Computed values

reaction Ti(N(CH3)2)2Cl* + AlH(CH3)2Cl* → Ti(N(CH3)2)2(CH3)Cl* + AlH(CH3)Cl* on Al-terminated γ-TiAl(110) / rev-vdW-DF2 (remark: this method puts whole depositions too far uphill; a bond is so stretched that an adsorbate may be little more than its pieces) / ΔE_rxn (species adsorbed separately): 0.00 eV
the gas-phase dissociation C3F8 → i-C3F7 + F, parent molecule: octafluoropropane / B2GP-PLYP-D3(BJ)//ωB97X-D3(BJ) (remark: not checked against measurements) / bond strength (BDE, 0 K): 4.88 eV
tantalum disilicide (P6_222), ruthenium substituting for tantalum (RuTa) / DFT (r2SCAN) (remark: not checked against measurements) / defect formation energy of dissolved Ru, chemical potentials fixed by bulk Ru and bulk Ta: 0.77 eV
a-SiO2 functionalized with OH at 4.1 groups/nm², O atom (in C7H9O2Si; bonded to H and Si; accepting an H bond from O) of the adsorbed product of the step O-SiPh(OMe)2* + H2O → O-SiPh(OH)(OMe)* + MeOH (earlier: SiPh(OMe)3 binds at O-H and loses OMe as MeOH), 0.69 nm⁻² coverage / PBEsol ΔSCF on r2SCAN+rVV10 geometries (remark: not checked against measurements; one small patch, and a learned potential made the glass; the surface is metastable, as it has a lower form; the product may have lower forms) / XPS chemical shift of O 1s vs. O bonded to 2 H in H2O(g): -0.85 eV